First-principles data

Formula; Case; Theory; Remark; Soft-mode frequency along the b axis [cm⁻¹]
rutile TiO2 supercell (16 formula units) containing 1 oxygen vacancy and 2 Er substituting for Ti; lowest arrangement found, stress-free, space group P1, the ideal rutile cell's axes a ≤ b; LDA; "the same calculation in r2SCAN+rVV10 missed its lab check; the rutile cell can't hold a distortion that may lower it; the cell is polar, so this may be a frozen ferroelectric's response; undoped rutile TiO2 comes out much too soft"; 243